Simulation summary

Ca3RhAg [Fmmm]
functional: DFT (r2SCAN)
mean atomic volume: 25.8 Å3/atom